HSE06-D3(BJ)//r²SCAN+rVV10 with a ωB97M-V cluster correction predicts that the etch step (*O)3SiF + HCl(g) + H2O(g) → (*O)2SiClF + *OH + H2O(g) (HCl breaking the Si-O back bond, with H2O as the proton's relay) on a-SiO2 with 4.1 surface OH sites per nm² (Si site, starting coordination 1 F (1.58 Å) + 3 O (1.60, 1.61, 1.63 Å), rupture of the 1.63 Å bond, lateral cell area 1.45 nm²) (remark: r2SCAN+rVV10 missed its lab check on barriers; a lower path may exist; one patch of a glass that a learned potential made; one site of one small amorphous model; the reference surface relaxed to a lower form; the surface is metastable, as it has a lower form) has an activation barrier (from the adsorbed state) of 1.03 eV, a transition-state energy (relative to the separated reactants) of 0.18 eV, a reverse barrier (from the adsorbed products) of 1.59 eV and an overall barrier (largest rise from any state to a later one, desorption included) of 1.09 eV. rev-vdW-DF2//r²SCAN+rVV10 predicts that the reaction GeCl2(g) → GeCl2* (addition to dangling bonds; the Ge atom bridges the two sites) at two bonded surface atoms (bare Si and bare Si) on otherwise H-covered Si(110) (1.25 nm² cell) (remark: r2SCAN+rVV10 missed its lab check on barriers; a barrierless path may exist; a lower path may exist) has an activation barrier (from the adsorbed state) of 0.14 eV, a transition-state energy (relative to the separated reactants) of -0.74 eV and a reverse barrier of 0.39 eV. rev-vdW-DF2//r²SCAN+rVV10 gives the reaction Ru(EtCp)* + H2 → RuH(EtCp)* + H* (with that H on an atom that held the fragment) on amorphous Si3N4 with 4.3 NH2 and 4.3 NH per nm², carrying the product of N-H* + Ru(EtCp)(dmpd) → N-Ru(EtCp)* + Hdmpd (1.16 nm² periodic slab model) (remark: not checked against measurements; a higher saddle may lie on the way; an unconfirmed saddle; includes a rearrangement of the surface; its edge-sharing tetrahedra may be unusually reactive; one patch of a glass that a learned potential made; the precursor's own reaction is doubtful; the reference surface relaxed to a lower form; the slab has a lower form) an activation barrier (from the adsorbed state) of 0.97 eV.